Simulation summary

rhombohedral TaW4S9Te (R3m) | vdW-DF3-opt2 | near-Fermi-level density of states (DOS, window half-width ≈ 0.4 eV) 0.166 states/eV per atom
hexagonal Nb4NiInC2 (P-6m2) | DFT (LDA) | near-Fermi-level density of states (DOS, window half-width ≈ 0.4 eV) 0.514 states/eV per atom
IrCoNi2Al4 (I4mm) | hybrid DFT (HSE06) | near-Fermi-level density of states (DOS, window half-width ≈ 0.4 eV) 0.321 states/eV per atom
tetragonal La2Au2Ga (P4/mbm), Sr dopant on a La site, site fraction 1/12 | DFT-PBEsol | near-Fermi-level density of states (DOS, window half-width ≈ 0.4 eV) 0.697 states/eV per atom
ScHf5N5 (P-1) | r2SCAN+SOC | near-Fermi-level density of states (DOS, window half-width ≈ 0.4 eV) 0.309 states/eV per atom
Ta3Mo3S5NSe6, 2D slab, middle dopant pair | DFT (LDA) (remark: doubtful: the cells may differ in a second way, such as a distortion that only some of them made, so their differences needn't come from the stated change) | near-Fermi-level density of states (DOS, window half-width ≈ 0.4 eV) 0.467 states/eV per atom
orthorhombic ScTaC2 (Pmmn), B dopant on a C site (next to 2 Sc and 4 Ta), doped with 25% boron | DFT-PBEsol | near-Fermi-level density of states (DOS, window half-width ≈ 0.4 eV) 0.276 states/eV per atom
tetragonal Sc2AgAl2 (P4/mbm) | r2SCAN+SOC | near-Fermi-level density of states (DOS, window half-width ≈ 0.4 eV) 0.658 states/eV per atom